O3(ad) → O2(ad) + O(ad) on EtCp/Ir(111) (EtCp precoverage 1.2 × 10¹⁴ cm⁻²) (supercell area of 1.61 nm²) was studied in r2SCAN+rVV10//rev-vdW-DF2 (remark: not checked against measurements; an adsorbed state may be short-lived; it may split as it lands), where its reaction energy (each species adsorbed separately) equals -2.15 eV.
Within rev-vdW-DF2, *Al(C2H5)F2 → *Al(C2H5)F + *F on NiAl(100) (Al-terminated) (remark: this method puts whole depositions too far uphill) is found to have a reaction energy (each species adsorbed separately) of 0.09 eV.